harmonic transition-state theory on rev-vdW-DF2 run on elementary step C2H2_ad → 2 CH_ad on Ru(0001) with an O precoverage of 3.9 × 10¹⁴ atoms/cm², 1.02 nm² of surface per periodic cell (remark: this method missed its lab check on clean surfaces' barriers; any barrier to entering the layer is left out) finished: log10 of the probability of reaction per impinging gas molecule at 300 °C, provided the layer does not block it = 0.0
harmonic transition-state theory on r2SCAN+rVV10//rev-vdW-DF2 run on reaction Mo(CH2CHCH2)Cp(CO)2* → Mo(cyclo[CCHCHCHCH])(CH2CHCH2)(CO)2* + H* on Mo(110) precovered with 2.9 CH2CHCH2 per nm², 1.75 nm² of surface per periodic cell (remark: the same calculation in rev-vdW-DF2 missed its lab check on clean surfaces' barriers; the layer rearranges into a higher form than its reference, and a lower one may exist; the search may have missed a lower arrangement of the layer; may be too fast, as any rise to the separated fragments isn't counted) finished: log10 of the probability of reaction per impinging gas molecule at 300 °C, provided the layer does not block it = 0.0